First-principles data

## La4Y2O9 [Cm]
r²SCAN+D3(BJ)-ATM results
calculated widest gap near the Fermi level: 4.285 eV
calculated gap between filled and empty levels: 4.285 eV

## KZnB3O6 [P-1], neutral oxygen-site vacancy (site 4 of 6), supercell of 44 atoms
r²SCAN0 results
calculated widest gap near the Fermi level: 6.142 eV
calculated gap between filled and empty levels: 6.142 eV

## HFeO2 [P1], neutral O vacancy (site 3 of 4), 32-atom cell
optB88-vdW results
calculated widest gap near the Fermi level: 0.494 eV
calculated gap between filled and empty levels: 0.494 eV

## AlB2P3 [P3m1]
TPSS results
calculated widest gap near the Fermi level: 0.229 eV
calculated gap between filled and empty levels: 0.229 eV